Simulation summary

1. InAlP2 (#115), Au_Al: DFT-HSE06 (remark: this charge state isn't settled) distance from the Au atom to its nearest neighbour, P (charge -2) 2.45 Å, displacement of the Au atom from the lattice site (charge -2) 0.02 Å